DFT results

According to DFT-r2SCAN, FeV2InN in P4/mmm (on the lattice of FeCo2InN) has a transverse speed of sound in a polycrystal of 3.688 km/s and an elastic Debye temperature of 546.2 K.
According to DFT-PBEsol, PbHg3S2Se2 in Fmm2 has a transverse speed of sound in a polycrystal of 0.863 km/s and an elastic Debye temperature of 95.01 K.